DFT results

## YMnSi2 (Cmcm)
r2SCAN+rVV10 results
cell volume per atom: 17 Å³/atom